Computed values

crystal	system	functional	remark	log10 of the backward rate constant in s⁻¹ (300 °C, per site at unit coverages)
*Mo((CH3)3CN)2 → *Mo((CH3)3CN) + *(CH3)3CN over Mo(110)	-	harmonic transition-state theory on rev-vdW-DF2	this method missed its lab check on barriers; a bond is so stretched that an adsorbate may be little more than its pieces; a ligand is bound by another atom than usual; the saddle is mainly another motion than the bond's breaking	5.5
O3(ad) → O2(ad) + O(ad) on Cp/Ru(0001) (Cp precoverage 1.3 × 10¹⁴ cm⁻²)	1.59 nm² cell	harmonic transition-state theory on RPBE//rev-vdW-DF2	an adsorbed state may be short-lived; it may split as it lands; no saddle, as the path falls straight to the products; may be too fast, as any rise to the separated fragments isn't counted; a reactant or product has no intact minimum; further bonds break past the saddle	-13.2